First-principles data

compound & symmetry & system & functional & remark & result \\
\hline
LiAgCrO4 & I-4 & in the unit cell of LiAgMoO4 & MACE-MPA-0 (machine-learned potential) & - & polycrystalline shear modulus in the Voigt-Reuss-Hill approximation 11.37 GPa; VRH Young's modulus 29.06 GPa; elastic stiffness constant C11 30.35 GPa; elastic stiffness constant C12 11.73 GPa; elastic stiffness constant C13 19.17 GPa; elastic stiffness constant C33 42.67 GPa \\
GaAl2Bi3 & P3m1 & - & PET-OMat-S (machine-learned potential) & - & polycrystalline shear modulus in the Voigt-Reuss-Hill approximation 20.73 GPa; VRH Young's modulus 52.47 GPa; elastic stiffness constant C11 69.14 GPa; elastic stiffness constant C12 23.71 GPa; elastic stiffness constant C13 19.03 GPa; elastic stiffness constant C33 73.99 GPa \\
Co4NiCu5 & Cm & - & PET-OMat-S (machine-learned potential) & - & polycrystalline shear modulus in the Voigt-Reuss-Hill approximation 60.71 GPa; VRH Young's modulus 162.5 GPa; Poisson's ratio (Voigt–Reuss–Hill average) 0.338; v_L (polycrystal) 5.263 km/s; transverse wave speed c_T in a polycrystalline solid 2.603 km/s; Debye characteristic temperature from elastic data 387.1 K \\
TaMoB & Cmcm & - & PET-OMat-S (machine-learned potential) & - & polycrystalline shear modulus in the Voigt-Reuss-Hill approximation 158.4 GPa; VRH Young's modulus 395.9 GPa; Poisson's ratio (Voigt–Reuss–Hill average) 0.250; v_L (polycrystal) 6.202 km/s; transverse wave speed c_T in a polycrystalline solid 3.580 km/s; Debye characteristic temperature from elastic data 504.7 K \\
K2OsO2F4 & C2/m & - & MACE-MPA-0 (machine-learned potential) & - & polycrystalline shear modulus in the Voigt-Reuss-Hill approximation 8.64 GPa; VRH Young's modulus 22.22 GPa; Poisson's ratio (Voigt–Reuss–Hill average) 0.286; v_L (polycrystal) 2.637 km/s; transverse wave speed c_T in a polycrystalline solid 1.444 km/s; Debye characteristic temperature from elastic data 187.3 K \\
Ga2TaNbO8 & Cmmm & at p = 6 GPa & PET-OMat-S (machine-learned potential) & - & polycrystalline shear modulus in the Voigt-Reuss-Hill approximation 89.61 GPa; VRH Young's modulus 236.0 GPa; Poisson's ratio (Voigt–Reuss–Hill average) 0.317; v_L (polycrystal) 7.011 km/s; transverse wave speed c_T in a polycrystalline solid 3.629 km/s; Debye characteristic temperature from elastic data 543.7 K \\
Au4AgCuAl2 & R-3m & - & MACE-MPA-0 (machine-learned potential) & - & polycrystalline shear modulus in the Voigt-Reuss-Hill approximation 12.49 GPa; VRH Young's modulus 36.21 GPa; elastic stiffness constant C11 165.9 GPa; elastic stiffness constant C12 109.0 GPa; elastic stiffness constant C13 97.05 GPa; elastic stiffness constant C33 147.8 GPa \\
Ag2ZnSnSeTe3 & Cm & - & MACE-MPA-0 (machine-learned potential) & - & polycrystalline shear modulus in the Voigt-Reuss-Hill approximation 11.04 GPa; VRH Young's modulus 30.13 GPa; Poisson's ratio (Voigt–Reuss–Hill average) 0.364; v_L (polycrystal) 3.024 km/s; transverse wave speed c_T in a polycrystalline solid 1.397 km/s; Debye characteristic temperature from elastic data 148.2 K \\
In4SnC2Se & P-6m2 & - & PET-OMat-S (machine-learned potential) & - & polycrystalline shear modulus in the Voigt-Reuss-Hill approximation 32.37 GPa; VRH Young's modulus 84.06 GPa; elastic stiffness constant C11 130.0 GPa; elastic stiffness constant C12 45.91 GPa; elastic stiffness constant C13 36.70 GPa; elastic stiffness constant C33 127.5 GPa \\
Ta2W2Co & I4/mmm & - & PET-OMat-S (machine-learned potential) & not the ground state & polycrystalline shear modulus in the Voigt-Reuss-Hill approximation 77.76 GPa; VRH Young's modulus 210.1 GPa; elastic stiffness constant C11 345.4 GPa; elastic stiffness constant C12 193.0 GPa; elastic stiffness constant C13 174.3 GPa; elastic stiffness constant C33 337.4 GPa \\
KMgAsO4 & I-4 & - & PBEsol & - & polycrystalline shear modulus in the Voigt-Reuss-Hill approximation 13.78 GPa; VRH Young's modulus 37.29 GPa; elastic stiffness constant C11 76.16 GPa; elastic stiffness constant C12 27.42 GPa; elastic stiffness constant C13 32.55 GPa \\
SrCaMoO5 & P1 & - & PET-OMat-S (machine-learned potential) & - & polycrystalline shear modulus in the Voigt-Reuss-Hill approximation 25.02 GPa; VRH Young's modulus 65.86 GPa; Poisson's ratio (Voigt–Reuss–Hill average) 0.316; v_L (polycrystal) 4.957 km/s; transverse wave speed c_T in a polycrystalline solid 2.570 km/s; Debye characteristic temperature from elastic data 335.4 K \\